Formula, Space group, System, Method, Remark, Result
GaIn6Sb7, "R3, no. 146", -, r²SCAN+rVV10, doubtful: the gap is so narrow that the bands may be crossed or inverted, calculated smallest direct gap 0.142 eV
GeSe3Sn2Te, "P1, no. 1", P1 order with 46% unlike pairs, BEEF-vdW, -, calculated band gap 0.00 eV